Calculated properties

Compound & Symmetry & System & Functional & Remark & Result & experiment \\
\hline
ordered Si$_{1.5}$Ge$_{0.5}$C & Cmc2$_1$ & uniaxial strain ε = -0.5% along [100] & DFT-PBEsol & - & direction-averaged hole mass m$_h$ (harmonic mean) 0.565 m0; ΔE vs. the undeformed cell 0.378 meV per atom; axial stress under uniaxial loading (tensile positive) -1.515 GPa & - \\
Pd$_2$AgCu$_3$ & P4/mmm & - & DFT-PBEsol & - & ΔE$_f$ -0.06 eV atom⁻¹ & - \\
RbYbSe$_2$ & P6$_3$/mmc & - & ωB97X & 4f levels left out & calculated min. direct gap 7.728 eV & - \\
MoCo$_5$Pt$_6$ & Immm & external pressure of 2 GPa & PBEsol+DMFT & - & max. long-lived d moment (PM state) 1.476 μB; maximum equal-time d-shell moment 1.839 μB; effective mass enhancement 2.664 & - \\
Sr$_2$CaAsPO$_8$ & R3m & - & DFT-PBEsol & - & V/N 13.0 A^3/atom & - \\
ethylene glycol (C$_2$H$_6$O$_2$) & - & - & LC-ωPBE & - & calculated energy gap 13.27 eV & - \\
TaOsAgO6 & P312 & +2% biaxial strain in the (0001) plane & OFR2 & - & calculated energy gap 0.00 eV & - \\
Lu2CuN3 & Immm & - & SevenNet-0 (machine-learned potential) & - & V/N 11.9 A^3/atom & - \\
Sn3GeO8 & C222 & - & SG4 & - & direction-averaged hole mass m$_h$ (harmonic mean) 3.063 m0 & - \\
Cr$_2$N (dichromium nitride) & P4$_2$/mnm & - & HISS & - & electronic DOS in a window of about ±0.2 eV centered on the Fermi energy 0.480 states/eV per atom & - \\
Sc$_3$Rh$_2$Ag$_3$ & P$\bar{6}$2m & - & SevenNet-l3i5 (machine-learned potential) & - & bulk modulus B$_0$ 100 GPa & - \\
CoNi$_4$Ag$_3$ & P4mm & - & PET-OMat-S (machine-learned potential) & - & V/N 13.4 A^3/atom & - \\
LiLa$_2$O$_3$H & Immm & - & DD-RSH-CAM & - & calculated energy gap 3.83 eV & - \\
C$_4$H$_5$N$_3$O$_2$ & P1 & uniaxial strain ε = -1.5% along [100] & HSE06+D3 & doubtful & electron effective mass 2.63 m0 & - \\
TlBr$_2$I & P6$_3$/mmc & - & MVS & - & electron effective mass 1.02 m0 & - \\
Fe$_2$MnB$_2$ & P4/mbm & - & DFT-HSE06 & doubtful: it includes the strain energy of another functional's geometry & ΔE$_f$ -0.01 eV atom⁻¹ & - \\
Si2H8NO2P & P21/c & - & DFT (LDA) & - & electron effective mass 1.23 m0 & - \\
AgCuAl2S4 & I-42m & +1.5% biaxial strain in the (001) plane & DFT-PBEsol & - & V/N 19.5 A^3/atom & - \\
ZnWO$_4$ (zinc tungstate) & I4$_1$/a & - & DFT-PBEsol & - & density ρ 7.974 g/cc; average distance from each atom to its closest neighbor 1.857 Å; a-axis length 4.836 Å; unit-cell parameter c 11.15 Å; average Zn-site bond length (8 nearest neighbors) 2.278 Å & ZnWO4 (P2/c): density = 7.87 g/cm³ \\
ordered In$_{0.75}$Ga$_{0.25}$P$_{0.75}$As$_{0.25}$ & P3m1 & - & MACE-MPA-0 (machine-learned potential) & - & ΔE$_f$ -0.25 eV atom⁻¹ & - \\
Y3O2 & R-3m & - & WC & doubtful: the average over energy may be far from the value at the Fermi level itself, and can even change the other way & electronic DOS in a window of about ±0.2 eV centered on the Fermi energy 0.794 states/eV per atom & - \\
TiNb$_4$C$_4$ & I4/m & uniaxial strain ε = -2% along [110] & DFT-HSE06 & - & electronic DOS in a window of about ±0.2 eV centered on the Fermi energy 0.312 states/eV per atom & - \\
Ti2Co3Al & P4/mmm & -0.75% biaxial strain in the (001) plane & MACE-MPA-0 (machine-learned potential) & - & V/N 12.7 A^3/atom & - \\
Mn$_2$Pd$_3$Al & P4mm & FM spin arrangement & DFT (LDA) & doubtful: it includes the strain energy of another functional's geometry & ΔE$_f$ -0.17 eV atom⁻¹ & - \\